Calculated properties

- Tl₂SiSe₃ (No. 2): HSE calculated E_g (direct) 2.20 eV
- ZnIn₂SnO₆ (No. 146): HSE calculated E_g (direct) 3.05 eV
- AgCd₂AlO₄ (No. 121): B3LYP calculated E_g (direct) 2.10 eV, bandgap calculated with spin–orbit coupling (SOC) 1.68 eV, ρ 5.92 g/cm^3, energy above the convex hull of competing phases 28 meV atom⁻¹
- SrCaTi₂Ge₂O₁₀ (No. 4): HSE calculated E_g (direct) 4.65 eV, bandgap calculated with spin–orbit coupling (SOC) 4.52 eV
- Li₄V₂F₉ (No. 165): HSE calculated E_g (direct) 1.97 eV
- CdBeS₂ (No. 33): r2SCANh calculated E_g (direct) 3.66 eV, bandgap calculated with spin–orbit coupling (SOC) 3.65 eV, ρ 4.04 g/cm^3, energy above the convex hull of competing phases 32 meV atom⁻¹
- crednerite CuMnO₂: r2SCAN+U calculated E_g (direct) 1.41 eV
- ScSbTe₃ (No. 160): HSE calculated E_g (direct) 1.01 eV